Computed values

With PET-OMat-S (machine-learned potential), we obtain for LaCdGa2Al [No. 119] a shear modulus (Hill average) of 32.79 GPa, a Young's modulus (Hill average) of 84.16 GPa, an elastic constant C11 of 102.5 GPa, an elastic constant C12 of 37.43 GPa, an elastic constant C13 of 50.65 GPa and an elastic constant C33 of 101.3 GPa.

Calculations on YRuIn5 [P4/mmm] with PET-MAD-S 1.6 (machine-learned potential) yield a shear modulus (Hill average) of 39.71 GPa, a Young's modulus (Hill average) of 100.5 GPa, an elastic constant C11 of 125.3 GPa, an elastic constant C12 of 36.59 GPa, an elastic constant C13 of 52.32 GPa and an elastic constant C33 of 109.7 GPa.

With PET-OMat-S (machine-learned potential), we obtain for GaAl3P2Sb2 [No. 8] a shear modulus (Hill average) of 36.27 GPa, a Young's modulus (Hill average) of 90.74 GPa, a Poisson's ratio (Hill average) of 0.251, a Vickers hardness (empirical estimate) of 5.477 GPa, a longitudinal speed of sound in a polycrystal of 5.376 km/s and a transverse speed of sound in a polycrystal of 3.101 km/s.

Calculations on SnTeSe4 [No. 12] with PET-OMat-S+D3(BJ) (machine-learned potential) yield a shear modulus (Hill average) of 17.66 GPa, a Young's modulus (Hill average) of 45.27 GPa and a Poisson's ratio (Hill average) of 0.282.

Calculations on CuAgZnSiSTe3 [No. 1] with HISS yield a shear modulus (Hill average) of 24.17 GPa, a Young's modulus (Hill average) of 63.34 GPa, a highest zone-centre vibration of the computed cell of 464.0 cm⁻¹, an energy of mixing from Cu2ZnSiSTe3 and Ag2ZnSiSTe3 in the Cm structure of 6.256 meV/atom, a Poisson's ratio (Hill average) of 0.310 and a longitudinal speed of sound in a polycrystal of 4.002 km/s.

With PET-OMat-S (machine-learned potential), we obtain for MgPb2S2Se [Immm] a shear modulus (Hill average) of 25.26 GPa, a Young's modulus (Hill average) of 65.45 GPa, a Poisson's ratio (Hill average) of 0.295, a longitudinal speed of sound in a polycrystal of 3.668 km/s, a transverse speed of sound in a polycrystal of 1.977 km/s and an elastic Debye temperature of 225.0 K.

Calculations on ordered Si0.5Ge0.5 [No. 51] with GGA-PBEsol yield a shear modulus (Hill average) of 56.26 GPa, a Young's modulus (Hill average) of 137.1 GPa, an energy relative to the zinc blende structure of -4.31 meV/atom, a Poisson's ratio (Hill average) of 0.218 and a Vickers hardness (empirical estimate) of 8.495 GPa.

Calculations on ScHgZnAl [No. 216] with GGA-PBEsol yield a shear modulus (Hill average) of 11.41 GPa, a Young's modulus (Hill average) of 32.79 GPa, an elastic constant C11 of 91.43 GPa, an elastic constant C12 of 85.14 GPa, an elastic constant C44 of 24.91 GPa and a Poisson's ratio (Hill average) of 0.437.